SevenNet-0 (machine-learned potential) predicts that Si replacing Al (site 1 of 3) in trigonal Al3InB2P6 (P3m1) (1 in 9) has a substitutional energy of 0.57 eV. HSE06 predicts that the (100) surface of In5As2Sb3 (Imm2) (9.0 Å film) has a calculated bandgap energy of 1.36 eV. When bulk InAs0.4Sb0.6 (alloy, F-43m) is measured, the optical gap is 0.1 eV (298 K, approximate composition of gap minimum; may be raised by Moss-Burstein shift, optical absorption). HSE06 predicts that the (010) surface plane of monoclinic Ag2MgSiSSe3 (Cm) (8.1 Å film) has a surface energy σ of 0.39 J/m². PET-MAD-S 1.6 (machine-learned potential) predicts that a neutral Al vacancy (5-fold site) in tetragonal Al3GaPt4La2 (P-4m2) (40-atom cell, from the pure elements) has a ΔEf of 2.30 eV. DD-r2SCANH predicts that a neutral Te-on-Se antisite in tetragonal Li2K2SeTe (P4mm) (48-atom cell) has a calculated largest gap near EF of 4.314 eV and a calculated energy gap between occupied and unoccupied states of 4.314 eV. HISS+SOC predicts that the (010) surface of ZnSnAsSb (Cc) (4.3 Å film) has an ionisation energy of 5.47 eV. PBEsol gives Bi replacing Te (site 4 of 5) in triclinic ZnHg5SeTe5 (P1) (1 in 15) a calculated energy gap between occupied and unoccupied states of 0.000 eV. HSE06 gives monoclinic PbCs2Br4 (C2/m) a unit cell dimension a of 14.36 angstrom, a lattice parameter b of 4.654 angstrom, a c lattice constant of 9.600 angstrom, a calculated density of 4.538 g/cm3, an avg. NN distance rNN of 3.228 angstrom and a β angle of the conventional unit cell of 115.3 degrees. r2SCAN predicts that Mg replacing Zr in tetragonal zirconium monosulfide (P4/nmm) (5% Mg) has a density of states within about 0.4 eV of the Fermi energy of 0.525 states/eV per atom. HSE06 gives Hf2V2C3 (C2/m) a density of states within about 0.2 eV of the Fermi energy of 0.269 states/eV per atom. HSE06 gives the (100) surface plane of tetragonal OsCeSi3 (I4mm) (8.3 Å film) a density of states within about 0.2 eV of the Fermi energy of 0.546 states/eV per atom. BEEF-vdW gives the (110) surface of TiNb2Mo3 (P4/mmm) (9.0 Å film) a calculated bandgap energy of 0.00 eV.